Simulation summary

second intermediate in the aqueous oxidation of the Si-H bond of SiF3-H by H2O2 with NH3, 3 further explicit waters, etchant at 1 mol/L, its parts already together, multistep oxidation; at this point: adduct by B3LYP-D4/C-PCM → d(Si–H) for the bond to the leaving group 1.490 Å
intermediate in the aqueous cleavage of the Si-H bond of Si(OH)3-H by water (helped by H3PO4), 3 further explicit waters, etchant at 1 mol/L, associative path; at this point: adduct by B3LYP-D4/C-PCM → d(Si–H) for the bond to the leaving group 1.469 Å
transition state of the gas-phase insertion SiH(N(CH3)2)3 + GeH2 → CH3N(CH3)Si(GeH3)(N(CH3)2)N(CH3)CH3, reaction path with 2S+1 = 1 by ωB97X-D3(BJ) → bond-breaking Si···H distance 1.75 Å, MBO(Si–H) for the breaking bond 0.37, Si···Ge separation in the nascent bond 2.46 Å, Mayer bond order of the developing silicon–germanium bond 0.70, Ge···H separation in the nascent bond 1.71 Å, Mayer bond order of the developing germanium–hydrogen bond 0.54
reactant complex of the gas-phase ligand exchange SiH3N(CH3)2 + In(CH3)3 → SiH2(CH3)(N(CH3)2) + InH(CH3)2, S = 0 by ωB97X-D3(BJ) → scissile Si–H bond distance 1.48 Å, Si-H MBO (bond broken on reaction) 0.96, scissile In–C bond distance 2.17 Å, In-C MBO (bond broken on reaction) 1.04, silicon–carbon distance for the bond that the reaction forms 3.52 Å, Mayer bond order of the Si–C bond formed in the reaction 0.03
second transition state in the aqueous cleavage of the Si-H bond of Si(SiH3)F2-H (a cluster model of silicon) by F⁻ with NH4⁺, 3 further explicit waters, etchant at 1 mol/L, its parts already together, associative path; at this point: Si-H breaks and 3 H transfers by B3LYP-D4/C-PCM → d(Si–H) for the bond to the leaving group 1.643 Å, magnitude of the unstable-mode frequency 616 cm-1
transition state of the gas-phase ligand exchange SiH(N(CH3)2)3 + SiH2Cl2 → SiCl(N(CH3)2)3 + SiH3Cl, reaction path with 2S+1 = 1 by ωB97X-D3(BJ) → Si···H separation in the nascent bond 1.52 Å, Mayer bond order of the developing silicon–hydrogen bond 0.64
the second transition state in the aqueous cleavage of the Si-H bond of SiH(GeH3)2-H (a cluster model of SiGe) by HF2⁻ with NH4⁺, 3 further explicit waters, etchant at 1 mol/L, its parts already together, associative path; at this point: Si-H breaks and H transfer by B3LYP-D4/C-PCM → d(Si–H) for the bond to the leaving group 1.847 Å, magnitude of the unstable-mode frequency 406 cm-1
gas-phase oxidative addition Rh(MeCp) + SiH4 → RhH(MeCp)(SiH3) by ωB97X-D3(BJ) (remark: a species has a lower isomer) → Si–H distance in the product (broken bond) 2.24 Å, Mayer bond order of the broken Si-H bond in the product 0.17, length of the newly formed Rh–Si bond in the product 2.30 Å, Rh-Si Mayer BO (bond formed, product) 0.92, length of the newly formed Rh–H bond in the product 1.57 Å, Rh-H Mayer BO (bond formed, product) 0.77
transition state of the gas-phase ligand exchange NbH3Cp2 + SiH2Cl2 → NbH2Cp2Cl + SiH3Cl, reaction path with 2S+1 = 1 by ωB97X-D3(BJ) → Si···H separation in the nascent bond 1.48 Å, Mayer bond order of the developing silicon–hydrogen bond 0.76
oxidative addition RuCl2(CO)2(g) + SiH2Cl2(g) → RuH(SiHCl2)Cl2(CO)2(g) by ωB97X-D3(BJ) (remark: a species has a lower, rearranged form; a species has a lower isomer) → Si–H distance in the product (broken bond) 3.59 Å, Mayer bond order of the broken Si-H bond in the product 0.00, length of the newly formed Ru–Si bond in the product 2.38 Å, Ru-Si Mayer BO (bond formed, product) 0.84, length of the newly formed Ru–H bond in the product 1.57 Å, Ru-H Mayer BO (bond formed, product) 0.81
first transition state in the aqueous cleavage of the Si-H bond of Si(GeH3)3-H (a cluster model of SiGe) by F⁻ with NH4⁺, 3 further explicit waters, etchant at 1 mol/L, its parts already together, associative path; at this point: Si-F forms by B3LYP-D4/C-PCM → d(Si–H) for the bond to the leaving group 1.539 Å, magnitude of the unstable-mode frequency 80 cm-1, interatomic distance r(Si-F) for the developing bond 2.230 Å, angle of the bond being formed to the leaving-group bond 178 degrees
SiHCl2I + HI → SiCl2I2 + H2 (gas-phase protonolysis) by ωB97X-D3(BJ) → bond length r(Si–H) (reactant 1, reacting bond) 1.47 Å, Si–H Mayer bond order in the first reactant (reacting bond) 0.94, Hirshfeld partial charge on the Si atom of the first reactant 0.30 e, d(H–I) of the reacting bond in the second reactant 1.61 Å, Mayer bond order in reactant 2 of the H–I bond involved in the reaction 0.99
transition state in the aqueous cleavage of the Si-H bond of SiH2(SiH3)-H (a cluster model of silicon) by water (helped by H3PO4), 3 further explicit waters, etchant at 1 mol/L, direct path with no adduct; at this point: Si-O forms, Si-H breaks and 3 H transfers by B3LYP-D4/C-PCM → d(Si–H) for the bond to the leaving group 1.735 Å, magnitude of the unstable-mode frequency 789 cm-1, interatomic distance r(Si-O) for the developing bond 1.946 Å, angle of the bond being formed to the leaving-group bond 176 degrees
the intermediate in the aqueous cleavage of the Si-H bond of SiH(SiH3)(OH)-H (a cluster model of silicon) by F⁻, 3 further explicit waters, etchant at 1 mol/L, associative path; at this point: adduct by B3LYP-D4/C-PCM → d(Si–H) for the bond to the leaving group 1.485 Å, Si-F bond length (entering group) 1.884 Å, angle subtended at the central atom by the added group and the leaving group 86 degrees
second intermediate in the aqueous cleavage of the Si-H bond of SiH(OH)2-H by OH⁻, 3 further explicit waters, etchant at 1 mol/L, associative path; at this point: with the bond broken and a new group on the center by B3LYP-D4/C-PCM → d(Si–H) for the bond to the leaving group 4.268 Å
the second intermediate in the aqueous cleavage of the Si-H bond of SiH(GeH3)(OH)-H (a cluster model of SiGe) by OH⁻, 3 further explicit waters, etchant at 1 mol/L, associative path; at this point: with the bond broken and a new group on the center by B3LYP-D4/C-PCM → d(Si–H) for the bond to the leaving group 3.509 Å